Simulation summary

Pd4Pt3Fe4Mn [No. 47], using the MnFe4Pt3Ni4 cell parameters / DFT (PBEsol) / bulk modulus 340 GPa
Ga6Pd2Ni2Ca [No. 38] / r2SCAN meta-GGA / theoretical band gap 0.0 eV
SrCaTe4 [P4/nbm] / TASK / median photon energy hν for optical transitions 4.592 eV
Te3As4 [No. 166] / r²SCAN+D3(BJ) / mean atomic volume 26 Å3/atom
BaMg5Cd2 [Immm] / r2SCAN meta-GGA / near-Fermi-level density of states (DOS, window half-width ≈ 0.2 eV) 0.507 states/eV per atom
Ni2Ru3Mo5 [No. 8], external pressure of 2.5 GPa / HSE06 hybrid DFT / near-Fermi-level density of states (DOS, window half-width ≈ 0.2 eV) 0.642 states/eV per atom
Cu2Ca3O5 [No. 71], biaxial ε∥ = +0.5%, (010) plane / r2SCAN meta-GGA / lattice parameter along the a axis 3.237 Å / b-axis lattice constant 3.798 Å / lattice parameter c 19.95 Å / mass per unit volume 4.431 g/cc / average nearest-neighbor distance 2.060 Å / shortest O–X distance (X in the first shell) 1.899 Å
In6Te2S [C2/m] / PET-OMat-S (machine-learned potential) / formation energy per atom -0.2 eV per atom